Crystal, Space group, Case, Theory, Result
La3IrCu5, P-6m2, (11-26) surface, DFT (r2SCAN), surface energy 1.05 J/m²
CrFeTeO₆, P4₂nm, -, r²SCAN+U, bulk modulus 212 GPa
VGa₂₆N₂₇(100), Fm3̄m, -, DFT (r2SCAN), surface energy 1.09 J/m²
SrI₂, Pbca, -, DD-RSH-CAM with spin-orbit coupling, calculated band gap 5.73 eV
NiSi64, P-43m, no spin, r²SCAN+rVV10, formation energy 0.01 eV per atom
ordered Mg₀.₇₅Zn₀.₂₅Se(010), Pmn2₁, -, r²SCAN+rVV10, surface energy 0.53 J/m²
Pr2Ni12As7, P-6, -, DFT (r2SCAN), formation energy -0.54 eV per atom
Ni₄NaAs₃(001), P4/mmm, -, the study of adsorption in HSE06+D4 (starting from r²SCAN's structures), adsorption energy of H by HSE06+D4 -0.177 eV; adsorption energy of CO by HSE06+D4 -0.60 eV; adsorption energy of H less that of CO by HSE06+D4 0.43 eV
Ca₂BiO₆As, Cmc2₁, -, r²SCAN0, calculated least direct gap 5.60 eV; density 5.25 g/cm³; energy above competing phases -23 meV/atom
LaY15Au16, Fm-3m, -, DFT (r2SCAN), net magnetic moment 0.00 μB per atom
Sr₂PO₄I, P2₁/c, -, hybrid DFT (HSE06), calculated band gap 5.37 eV
MgGeO₃ ilmenite(101̄4), -, -, r²SCAN+U, surface energy 1.39 J/m²
wadsleyite (Mg₂SiO₄), Imma, Na in an interstitial position, DFT (r2SCAN), volume that one added Na atom takes up 20.4 Å³; change of the cell's net moment with one Na atom added 0.00 μB
Ni₂YLiGe₂, P3̄m1, -, DFT (r2SCAN), volume 15.5 Å³ per atom
SnPt₁₇La₂₇(011), P1, -, DFT (r2SCAN), surface energy 0.81 J/m²
CuRbTe₃, P1̄, -, r²SCAN+rVV10, volume 32.5 Å³ per atom
BiY₆Se₄, Cmcm, -, r²SCAN+rVV10, bulk modulus 77 GPa
AlHg₂CuS₄, I4̄, -, "r²SCAN, harmonic", "lowest optical phonon at Γ (negative if imaginary) by r2SCAN 36 cm⁻¹; highest phonon at Γ without the LO shift by r2SCAN 430 cm⁻¹; lowest phonon among the waves that double the cell (negative if imaginary) by r2SCAN 27 cm⁻¹; most imaginary phonon (negative, or 0 if there is none) by r2SCAN 0 cm⁻¹; top of the phonon spectrum by r2SCAN 451 cm⁻¹; mean phonon frequency by r2SCAN 197 cm⁻¹"
ordered Ta₀.₄Nb₀.₆(110), I4/mmm, -, DFT (r2SCAN), work function 4.66 eV
CuPtSbS2, Cmc21, -, DFT (r2SCAN), bulk modulus 105 GPa
PdBaS₂(130), Cmcm, -, DFT (r2SCAN), surface energy 0.56 J/m²
BeMo₂B(013), Amm2, -, DFT (r2SCAN), surface energy 3.50 J/m²
CdAl2Br8, Pc, -, r²SCAN+rVV10, formation energy -1.20 eV per atom
PdLi₃, Fm3̄m, -, DFT (r2SCAN), shear modulus 14 GPa; Young's modulus 37 GPa